{"formula": "baddeleyite-type hafnia", "case": "sulfur replacing oxygen next to yttrium replacing hafnium, lowest-energy configuration for each charge state", "xc": "DFT-HSE06", "remark": "not checked against measurements", "defect relaxation volume in charge state -1 at EF = E_VBM [Å³]": 9.8, "relaxation volume of the defect with charge -1, electron chemical potential at the CBM [Å³]": 9.7, "strain derivative of the defect formation energy, dE_f/dε, for biaxial tension in the (001) plane, q = -1, EF at the VBM [meV/%]": -435, "rate of change of formation energy with axial tensile strain, stress applied along [100] only, charge -1, electron chemical potential at the valence band maximum [meV/%]": -81}